DFT results

crystal & space group & functional & result & experiment \\
\hline
In$_{3}$Li$_{2}$Mg$_{2}$P$_{5}$ & I-4m2, No. 119 & r2SCAN & electronic permittivity by r2SCAN 8.23 & - \\
HMnO$_{2}$ & Cm, No. 8 & r2SCAN & density 3.95 g/cm³; energy above competing phases 31 meV/atom; cohesive energy 4.49 eV/atom & HMnO2 (manganite, P21/c): density 4.33 g/cm³ (given as specific gravity) \\